{"formula": "Al2SiO5", "sg": "Pnnm", "case": "Bi substituting for Al (6-fold site), 1 in 8", "xc": "DFT-HSE06", "lattice constant a [Å]": 8.123, "lattice constant b [Å]": 8.109, "lattice constant c [Å]": 5.655, "change in volume per atom [%]": 8.692}
{"formula": "ScBiSe3", "sg": "P21/m", "xc": "DFT-r2SCAN", "formation energy [eV/atom]": -1.18}
{"formula": "In2Ga13Al9N15P9", "sg": "Cm", "case": "middle pair", "xc": "r2SCAN+SOC", "density of states within about 0.4 eV of the Fermi level [states/eV per atom]": 0.054}
{"formula": "CdZn3S2Te2", "sg": "P3m1", "xc": "DFT-PBEsol", "calculated widest gap near the Fermi level [eV]": 0.340, "calculated gap between filled and empty levels [eV]": 0.340}
{"formula": "Mo5Ag", "sg": "P2/m", "xc": "MACE-MPA-0 (machine-learned potential)", "remark": "without LO-TO splitting", "highest zone-center phonon frequency [cm-1]": 189}
{"formula": "IrPd7", "sg": "Fm-3m", "case": "Co substituting for Ir, 1 in 4", "xc": "DFT-r2SCAN", "remark": "doubtful", "density of states within about 0.4 eV of the Fermi level [states/eV per atom]": 1.317}
{"formula": "SrPd2Bi(100)", "sg": "Pna21", "case": "11.6 Å film", "xc": "DFT-r2SCAN", "work function [eV]": 2.76}
{"formula": "ZrCuGaGe", "sg": "P4/nmm", "case": "Zn_{Cu}, 1 in 8", "xc": "DFT (LDA)", "density of states within about 0.4 eV of the Fermi level [states/eV per atom]": 0.493}
{"formula": "Mg3Hf2", "sg": "R-3m", "case": "(11-20) surface, 11.1 Å film", "xc": "MS0", "work function [eV]": 3.35}
{"formula": "RuPt", "sg": "P4/nmm", "case": "Zn_{Pt}, 1 in 16", "xc": "DFT-r2SCAN", "density of states within about 0.4 eV of the Fermi level [states/eV per atom]": 0.871}
{"formula": "Y3ScO6", "sg": "R-3", "case": "Mo_{Y}, 1 in 12", "xc": "PBEsol+DMFT", "largest lasting moment of a d shell in the paramagnet [μB]": 2.755, "largest instantaneous moment of a d shell [μB]": 2.924}
{"formula": "beta-aluminum titanate", "sg": "Cmcm", "xc": "PBEsol+DMFT", "largest lasting moment of a d shell in the paramagnet [μB]": 0.032, "largest instantaneous moment of a d shell [μB]": 1.172}
{"formula": "Cu2HfS3", "sg": "C2/m", "case": "(110) surface, 7.2 Å film", "xc": "DFT-PBEsol", "ionization energy [eV]": 5.39}
{"formula": "ZrTaC2(010)", "sg": "Pmmn", "case": "9.1 Å film", "xc": "DFT-HSE06", "density of states within about 0.2 eV of the Fermi level [states/eV per atom]": 0.163}
{"formula": "Ca5Au2", "sg": "C2/c", "case": "(001) surface, 7.6 Å film", "xc": "HSE12s", "remark": "doubtful: it includes the strain energy of another functional's geometry", "surface energy [J/m2]": 0.60}
{"formula": "NbSe2Cl2", "sg": "P-1", "case": "sheet, 2 layers", "xc": "rVV10", "electron affinity [eV]": 4.38}
{"formula": "Zr3C2N", "case": "(10-10) film, about 8 Å thick ({211} on the underlying cubic axes)", "xc": "TM", "work function [eV]": 4.06}
{"formula": "NiBi4(100)", "sg": "P4/nbm", "case": "9.7 Å film", "xc": "DFT-r2SCAN", "work function [eV]": 3.75}
{"formula": "AlB2-type TiB2", "sg": "P6/mmm", "observed": "formation enthalpy -324.1 kJ/mol (hexagonal)", "xc": "DFT-r2SCAN", "formation energy [eV/atom]": -1.12}
{"formula": "Co4Ga3Ge", "sg": "P4/mmm", "case": "(110) surface, 10.0 Å film", "xc": "DFT-PBEsol", "density of states within about 0.2 eV of the Fermi level [states/eV per atom]": 0.602, "spin polarisation near the Fermi level [%]": -2.31, "largest spin moment on one atom [μB]": 0.373}
{"formula": "EuPdP(11-20)", "sg": "P63/mmc", "case": "4.1 Å film", "xc": "DFT-r2SCAN", "remark": "doubtful", "density of states within about 0.2 eV of the Fermi level [states/eV per atom]": 1.500}
{"formula": "Hf5RuZn4", "sg": "P4/mmm", "case": "Ti substituting for Hf (site 1 of 3), 1 in 20", "xc": "DFT-r2SCAN", "substitution energy [eV]": 0.04}
{"formula": "HfPtAl", "sg": "P31m", "xc": "DFT-r2SCAN", "density of states within about 0.4 eV of the Fermi level [states/eV per atom]": 0.388}
{"formula": "YAuSi", "sg": "P63mc", "case": "V_{Si}[0], 24-atom cell", "xc": "DFT-r2SCAN", "mean outward shift of the defect site's first shell of neighbours [Å]": 0.010, "largest shift of a host atom [Å]": 0.045}